{"compound": "cubic Ca₇Ce₈Re₈CdH₄₈", "space_group": "F4̄3m", "method": "r2SCAN+U", "remark": "the magnetic order is undecided", "maximum local magnetic moment [μ_B]": 0.96, "saturation magnetization [T]": 0.12, "energy by which FM order is favored over the best competing order [meV per magnetic atom]": 0.0}
{"compound": "monoclinic InB₃O₆", "space_group": "C2", "method": "DD-RSH-CAM with spin-orbit coupling", "theoretical DD-RSH-CAM minimum direct gap minus fundamental gap [eV]": 0.35}
{"compound": "trigonal Lu₈Y₇MoO₂₄", "space_group": "P3̄m1", "method": "r2SCAN0", "ΔHf [eV per atom]": -3.69}
{"compound": "Zn2FeGaTi2(PO4)6", "space_group": "R3", "method": "r2SCAN+U", "crystal density [g cm⁻³]": 3.56, "energy above the convex hull of competing phases [meV atom⁻¹]": 12}